r2SCAN+D4 predicts that PI4Cl3 in P2_1/m, monoclinic has a ρ_calc of 3.03 g/cm3. r²SCAN predicts that the cesium rubidium silver fluoride CsRbAgF6 in Cm, monoclinic has a ρ_calc of 4.56 g/cm3, a formation energy ΔEcp relative to the most competing phases of 4 meV atom⁻¹ and a cohesive energy (E_coh) of 3.08 eV atom⁻¹. r²SCAN predicts that Mn3Bi2 intermetallic in Ibam, orthorhombic has a ρ_calc of 8.35 g/cm3, a formation energy ΔEcp relative to the most competing phases of 74 meV atom⁻¹, a cohesive energy (E_coh) of 2.81 eV atom⁻¹ and an electronic DOS g(EF) of 0.24 per eV per atom. r2SCAN+U gives CePO4 in P2_1/m, monoclinic a ρ_calc of 4.99 g/cm3 and a formation energy ΔEcp relative to the most competing phases of 84 meV atom⁻¹. Measurements on CePO4 (P21/c) find a density of 5.22 g/cm³ (298 K). r2SCAN+rVV10 gives Ba2CuTeO6 in I4/mmm, tetragonal a ρ_calc of 6.95 g/cm3, a formation energy ΔEcp relative to the most competing phases of -27 meV atom⁻¹ and a cohesive energy (E_coh) of 4.90 eV atom⁻¹. r2SCAN+D3 gives I in I4/mmm, tetragonal a ρ_calc of 5.44 g/cm3, a formation energy ΔEcp relative to the most competing phases of 131 meV atom⁻¹ and an electronic DOS g(EF) of 0.46 per eV per atom. As measured, I (I2 molecular solid, Cmce) has a density of 4.93 g/cm³ (298 K). r2SCAN+rVV10 predicts that ordered Ga0.5Al0.5F2 in P4/mbm, tetragonal has a ρ_calc of 3.76 g/cm3, a formation energy ΔEcp relative to the most competing phases of 167 meV atom⁻¹ and a cohesive energy (E_coh) of 4.81 eV atom⁻¹. r2SCAN+U predicts that the strontium niobium oxide SrNb2O6 in Amm2, orthorhombic has a ρ_calc of 4.93 g/cm3. Experiment gives SrNb2O6 (P21/c) a density of 5.174 g/cm³ (from XRD lattice parameters). r²SCAN predicts that PaBC in I4_1/amd, tetragonal has a ρ_calc of 10.97 g/cm3, a formation energy ΔEcp relative to the most competing phases of 21 meV atom⁻¹, a cohesive energy (E_coh) of 7.42 eV atom⁻¹ and an electronic DOS g(EF) of 0.31 per eV per atom. GGA-PBE predicts that ZnHf(BO3)2 in P-31c, trigonal has a ρ_calc of 5.89 g/cm3 and a cohesive energy (E_coh) of 6.37 eV atom⁻¹. r²SCAN gives LaRu2Ga3 intermetallic in P6/mmm, hexagonal a ρ_calc of 8.51 g/cm3, a cohesive energy (E_coh) of 4.70 eV atom⁻¹ and an electronic DOS g(EF) of 0.467 per eV per atom. r²SCAN gives LaCo2Zn2 intermetallic in I4/mmm, tetragonal a ρ_calc of 7.47 g/cm3, a formation energy ΔEcp relative to the most competing phases of 187 meV atom⁻¹, a cohesive energy (E_coh) of 3.32 eV atom⁻¹ and an electronic DOS g(EF) of 0.55 per eV per atom.